Calculated properties

orthorhombic Na3MoO3N [Pmn21, No. 31] | DFT-r2SCAN | formation energy -1.72 eV/atom
triclinic GaAlSiO5 [P-1, No. 2] | DFT-PBEsol | formation energy -2.62 eV/atom
trigonal BaCaN [P-3m1, No. 164] | vdW-DF3-opt2 | total magnetic moment per atom 0.00 μ_B/atom
trigonal Si2O3Cl2 [P321, No. 150] | DFT-HSE06 | calculated minimum direct band gap 7.38 eV
trigonal LiIrTe2 [P-3m1, No. 164], face: (0 0 1) | r2SCAN, with faces that PET-OMat relaxed and DFT didn't | E_f of a 5 nm particle (ML-relaxed slabs, no DFT relaxation) -0.510 eV/atom
(001)-oriented monoclinic CaYCuBr6 surface [C2, No. 5] | r2SCAN+rVV10 | surface energy σ 0.09 J/m²
rhombohedral HgHf2TiS6 [R-3, No. 148] | r2SCAN+rVV10 | mean atomic volume 28.0 Å^3/atom
InTiAsO6 [P312], compare: mixture | PBEsol against the same mixture | energy above the competing phase assemblage at the GGA-PBEsol level 13 meV/atom
Rb3LaF6 [P21/c] | DFT-r2SCAN | mass density 3.80 g/cm3 | ΔE vs. competing phases 44 meV/atom | atomisation energy per atom 4.65 eV/atom
BaCaSiS4 [Pnma] | r2SCAN+U, at the ground state's structure | estimated energy gap from the Eu²⁺ 5d level to the bottom of the conduction band 0.65 eV
double perovskite Ba2ZnUO6 | r2SCAN+rVV10 | mass density 7.65 g/cm3 | ΔE vs. competing phases -19 meV/atom | atomisation energy per atom 6.00 eV/atom
rhombohedral ZnIn2S4 [R3m, No. 160], compare: structure | PBE against the same structure | PBE energy relative to the lower-energy structure reported in the trial 46 meV/atom
ZnAl2Ir2O7 [R3m] | DFT-r2SCAN | bulk modulus B_0 236 GPa
monoclinic Na2Y(CO3)2(OH) [C2/c, No. 15] | DFT-r2SCAN | mean atomic volume 11.5 Å^3/atom
TiNbPt6 [P4/mmm], no spin | DFT-r2SCAN | mass density 17.69 g/cm3 | atomisation energy per atom 6.45 eV/atom | DOS at E_F 0.498 per eV per atom
orthorhombic BaSbO2I [Cmcm, No. 63] | r2SCAN+rVV10 | calculated band gap 2.96 eV
CaY2Cu4 [Immm], interstitial H | DFT-r2SCAN | binding energy of an extra hydrogen atom to the host lattice 0.87 eV | ΔV on adding one H atom -0.9 Å³ | M_tot(host cell + one H atom) − M_tot(host cell) 0.00 μB
monoclinic GeO(SO4) [C2/c, No. 15] | an optimally tuned hybrid with spin-orbit coupling | calculated band gap 6.95 eV
tetragonal CuAl3P2Se2 [P-4m2, No. 115] | DFT-HSE06 | calculated band gap 1.89 eV
trigonal Nd4PO4Cl [P-3m1, No. 164] | DFT-r2SCAN (remark: 4f moments left out) | total magnetic moment per atom 0.00 μ_B/atom
orthorhombic PbHfO4 [Cmmm, No. 65] | DFT-r2SCAN | mean atomic volume 13.3 Å^3/atom
tetragonal SrCN2 [I4/mcm, No. 140] | r2SCAN+rVV10 | formation energy -1.00 eV/atom; vs measured: SrCN2 (phase not stated): formation enthalpy = -72.5 kcal/mol (298 K)
rhombohedral CsSbF6 [R-3, No. 148] | DD-r2SCANH with spin-orbit coupling | calculated band gap 11.75 eV
PbO2 [Fm-3m] | r2SCAN+rVV10 | mass density 10.67 g/cm3 | atomisation energy per atom 3.86 eV/atom | DOS at E_F 0.121 per eV per atom; vs measured: PbO2 (P42/mnm): density = 9.4 g/cm³ (298 K), cohesive energy = 232 kcal/mol